With DFT-PBEsol, we obtain for ordered Ga$_{0.875}$Al$_{0.125}$P$_{0.75}$Sb$_{0.25}$ in Pm, #6 (-2% equibiaxial strain in (001)) an energy relative to the unstrained cell of 8.025 meV/atom and a mean in-plane stress, positive in tension of -2.888 GPa. With PBE+SOC, we obtain for rutile SnO2 in P42/mnm (+0.75% shear strain between [100] and [001]) an energy relative to the unstrained cell of 0.187 meV/atom and a shear stress of 0.634 GPa. With PET-OMAD-S (machine-learned potential), we obtain for SiGe$_2$N$_4$ in P2$_1$/m, #11 (+1.5% equibiaxial strain in (001), other strain components zero) an energy relative to the unstrained cell of 7.580 meV/atom and a mean in-plane stress, positive in tension of 6.696 GPa. Calculations on Al$_2$NP in R3m, #160 (+1.5% equibiaxial strain in (0001)) with DFT-PBE yield an energy relative to the unstrained cell of 4.758 meV/atom and a mean in-plane stress, positive in tension of 3.294 GPa. With DFT-PBE, we obtain for Na3OI in Pm-3m (+1.2% biaxial strain in the (001) plane) an energy relative to the unstrained cell of 0.993 meV/atom and a mean in-plane stress, positive in tension of 0.669 GPa. With DFT-PBEsol, we obtain for Cs4SnS4 in P-43m (+1.2% biaxial strain in the (001) plane) an energy relative to the unstrained cell of 0.828 meV/atom and a mean in-plane stress, positive in tension of 0.322 GPa. With DFT-r2SCAN, we obtain for LaScBr$_4$Cl$_2$ in Pm, #6 (+1.5% axial strain in the [001] direction) an energy relative to the unstrained cell of 0.179 meV/atom and a uniaxial stress, positive in tension of 0.113 GPa. With SevenNet-0 (machine-learned potential), we obtain for Al$_7$P$_3$As$_2$Sb$_2$ in R3m, #160 (-4.5% equibiaxial strain in (0001)) an energy relative to the unstrained cell of 38.23 meV/atom and a mean in-plane stress, positive in tension of -5.718 GPa.